Li substituting for W in amorphous W$_{2}$N, site-averaged | RPBE on r2SCAN geometries (remark: not checked against measurements; a learned potential made the glass; sites were chosen for an easy hop of the host's atom) | energy barrier for hopping into an adjacent W vacancy 0.34 eV